Calculations on gold indium gallium antimonide (Au3InGa2Sb2) in Pmm2 with GGA-PBE yield a cell volume per atom of 24.8 Å3/atom.
Calculations on the (11-20) surface plane of lead tin telluride (PbSnTe2) in R-3m (8.9 Å film) with WC (remark: doubtful: it includes the strain energy of another functional's geometry) yield a surface formation energy of 0.32 J/m².
With vdW-DF-C09, we obtain for a P-for-C substitution in niobium carbide in I4/mmm (under +1.6% of biaxial strain in the (001) plane, 1 in 16) a DOS within ~0.4 eV of E_F of 0.349 states/eV per atom.
Calculations on a Zn-for-Ga substitution (6-fold site) in inverse spinel magnesium gallate in Imma (1 in 8) with GGA-PBEsol yield a cell spin magnetic moment of 0.999 μB and a largest local magnetic moment (spin contribution) of 0.140 μB.